Computed values

When orthorhombic Cs₂PdS₂ (cesium palladium sulfide) (Cmc2₁, #36) (biaxial ε_∥ = -1.2%, (100) plane) is calculated with DFT-PBEsol, the strain energy E_s is 1.806 meV/atom and the average of the two in-plane principal stresses (tension taken as positive) is -0.837 GPa.

When orthorhombic Cu₆GaSb (copper gallium antimonide) (Pmm2, #25) (strained +2.25% in shear between [001] and [100]) is calculated with AM05, the near-Fermi-level density of states (DOS, window half-width ≈ 0.2 eV) is 0.265 states/eV per atom, the strain energy E_s is 1.118 meV/atom and the shear stress τ is 1.255 GPa.

We ran r2SCAN+rVV10 on rhombohedral Mn₃Cr₅Fe₃Si₅ (manganese chromium iron silicide) (R3m, #160) (biaxial ε_∥ = -3%, (0001) plane) (remark: doubtful: the cells may be in different spin or electronic states, so their differences needn't come from the stated change) and found that its near-Fermi-level density of states (DOS, window half-width ≈ 0.4 eV) is 0.673 states/eV per atom.

When tetragonal intermetallic Ti₃In (P4/mmm, #123) is calculated with DFT-PBEsol, the near-Fermi-level density of states (DOS, window half-width ≈ 0.2 eV) is 1.687 states/eV per atom.

When cubic intermetallic CoIn₄ (Im3̄m, #229) is calculated with DFT (r2SCAN), the near-Fermi-level density of states (DOS, window half-width ≈ 0.2 eV) is 0.488 states/eV per atom, the near-E_F spin polarization is -5.14 % and the largest local magnetic moment (spin contribution) is 1.315 μ_B.

When tetragonal CoGe₂ (cobalt germanide) (I4/mcm, #140) is calculated with DFT-PBEsol, the V/N is 14 Å³ per atom.

We ran DFT-PBEsol on tetragonal Pd6 Sb1 Te2 (I4mm, #107) and found that its E_f is -0.4 eV/atom.

When monoclinic HfSnPt₂S₈ (hafnium tin platinum sulfide) (P2/m, #10) (biaxial ε_∥ = +2%, (001) plane) is calculated with rVV10, the near-Fermi-level density of states (DOS, window half-width ≈ 0.4 eV) is 0.211 states/eV per atom, the strain energy E_s is 8.287 meV/atom and the average of the two in-plane principal stresses (tension taken as positive) is 3.150 GPa.

We ran DFT (r2SCAN) on tetragonal intermetallic Ti₂Ag₅ (I4/mmm, #139) (+0.75% uniaxial deformation along [100]) and found that its cell parameter along the c axis is 28.45 Å, its ρ is 8.741 g cm⁻³, its average nearest-neighbor distance is 2.869 Å, its shortest Ag–neighbor distance in the first coordination shell is 2.898 Å, its distance from Ag to its farthest first-shell neighbor is 2.923 Å and its mean strain normal to the load axis is -0.291 %.

We ran PET-OMAD-S (machine-learned potential) on orthorhombic C1 Si1 Sn3 (Ima2, #46) and found that its E_f is 0.4 eV/atom.

When rhombohedral Ru₂HfVN₄ (ruthenium hafnium vanadium nitride) (R3m, #160) is calculated with v2-sregTM, the magnetic moment per atom is 0.1 μB/atom.

We ran DFT (r2SCAN) on rhombohedral ordered Cd₀.₂₅Hg₀.₅Zn₀.₂₅Te (R3m, #160) and found that its V/N is 34 Å³ per atom.

We ran DFT (r2SCAN) on orthorhombic C2 Mn6 O1 (Cmmm, #65) and found that its near-Fermi-level density of states (DOS, window half-width ≈ 0.4 eV) is 0.470 states/eV per atom, its near-E_F spin polarization is -8.28 %, its largest local magnetic moment (spin contribution) is 3.409 μ_B and its E − E(P42/mnm ordering) is -20.55 meV/atom.

We ran SevenNet-l3i5 (machine-learned potential) on rhombohedral Au1 O2 Sb1 (R3̄m, #166) (remark: without LO-TO splitting) and found that its highest phonon wavenumber at q = 0 (without LO–TO splitting) is 704 1/cm.

When cubic ordered Be₃Cd₀.₅Hg₀.₅Te₄ (F4̄3m, #216) is calculated with DFT (r2SCAN), the absorption edge at α = 10 μm⁻¹ is 2.926 eV, the power reflection coefficient at 589 nm is 25.97 %, the n(589 nm) is 3.074, the k at 589 nm is 0.108, the n(193 nm) is 1.559 and the k at 193 nm is 2.677.

We ran DFT (r2SCAN) on cubic ordered Cd₀.₂₅Hg₀.₇₅S (P4̄3m, #215) (biaxial ε_∥ = +1.5%, (110) plane) (remark: doubtful: the gap is so narrow that the bands may be crossed or inverted) and found that its calculated minimum direct band gap is 0.112 eV.

When cubic perovskite BaNbO3 (Pm-3m) is calculated with DFT (LDA), the near-Fermi-level density of states (DOS, window half-width ≈ 0.2 eV) is 0.250 states/eV per atom.

When orthorhombic ordered Hg₀.₅Mg₀.₅Se₀.₅Te₀.₅ (Pmn2₁, #31) is calculated with PET-OMat-S (machine-learned potential), the compression modulus is 37 GPa.

We ran vdW-DF2 on BaCu2Si (R3m) and found that its near-Fermi-level density of states (DOS, window half-width ≈ 0.2 eV) is 0.494 states/eV per atom and its ⟨v_F⟩ is 4.637 10⁵ m/s.

We ran DFT-PBEsol on monoclinic Ag1 Ga1 O8 Se2 (C2/m, #12) and found that its m_e* is 0.41 m0.

We ran SevenNet-l3i5 (machine-learned potential) on tetragonal Y₂Mn₃CrSi₄ (yttrium manganese chromium silicide) (P4̄m2, #115) (remark: without LO-TO splitting) and found that its highest phonon wavenumber at q = 0 (without LO–TO splitting) is 394 1/cm.

When rhombohedral CdGaBiSe (cadmium gallium bismuth selenide) (R3m, #160) is calculated with vdW-DF2, the near-Fermi-level density of states (DOS, window half-width ≈ 0.2 eV) is 0.074 states/eV per atom, the Voigt–Reuss–Hill shear modulus is 13.99 GPa, the Young's modulus (Voigt–Reuss–Hill average) is 36.48 GPa, the c11 is 52.08 GPa, the c12 is 21.34 GPa and the c13 is 17.77 GPa.

When CoNi3Si2 (P-6m2) is calculated with DFT (r2SCAN), the lattice parameter along the a axis is 3.868 Å, the cell parameter along the c axis is 4.904 Å, the ρ is 7.609 g cm⁻³ and the average nearest-neighbor distance is 2.302 Å.

When tetragonal intermetallic RuIrNi₃Al₅ (P4mm, #99) (under biaxial strain of +3% in the (001) plane, other dimensions fixed) is calculated with rMS-RPBEl, the near-Fermi-level density of states (DOS, window half-width ≈ 0.2 eV) is 0.407 states/eV per atom.